First-principles data

[DFT (r2SCAN)] BaZn in Pnma, orthorhombic: volume = 35 Å³ per atom
[DFT (r2SCAN)] RePt2 in Immm, orthorhombic: density = 21.50 g/cm³, energy above competing phases = 51 meV/atom, cohesive energy = 6.34 eV/atom, states at Fermi level = 0.58 per eV per atom
[PBEsol+DMFT at 600 K with no U on the anions] 413 MAX phase AlTi4N3, double counting: following, bands: pbesol, kelvin: 600, wavelength: 5000: paramagnet's gap in DMFT's optics = 0.0 eV, reflectance at 5000 nm by DMFT = 75 %, absorption coefficient at 5000 nm by DMFT = 17.2 per μm, weight of the conductivity under 0.5 eV by DMFT, as a share of the bands' = 107 %, solar absorptance of a metal's flat surface by DMFT = 39.7 %, daylight transmittance of a metal's 10 nm film by DMFT = 29 % [experimental value: AlTi4N3 (P63/mmc): band gap = 0 eV (a metal, no gap)]
[DFT (r2SCAN)] Cs4IrO5 in I4, tetragonal, (110) slab (remark: perhaps lowered by a distortion): surface energy = 0.4 J/m²
[DFT (PBEsol)] LaCd2 in P6/mmm: shear modulus = 29 GPa, Young's modulus = 73 GPa
[Boltzmann equation in PBEsol] double perovskite Ba2MnWO6 in Fm-3m, temperature: 300 (remark: without scattering by spins): mean lattice thermal conductivity at 300 K by the Boltzmann equation in PBEsol = 2.56 W/(m K), lattice thermal conductivity in its worst direction at 300 K by the Boltzmann equation in PBEsol = 2.56 W/(m K), ratio of the best direction's lattice thermal conductivity to the worst's at 300 K by the Boltzmann equation in PBEsol = 1.00
[DFT (r2SCAN)] Pt3GaB in R32, rhombohedral: bulk modulus = 187 GPa
[r2SCAN+rVV10] La3ZrSb5 in P63/mcm, hexagonal, (10-10) slab: work function = 3.4 eV